Computed values

formula & space group & method & shear elastic modulus [GPa] & Young's modulus (Y) [GPa] & Poisson's coefficient ν & ρ_calc [g/cm3] & modulus of hydrostatic compression [GPa] & universal anisotropy factor A_U \\
\hline
Mn2VGe & P4/mmm & r2SCAN meta-GGA & 60.9 & 150 & 0.23 & 6.88 & 93.9 & 2.0 \\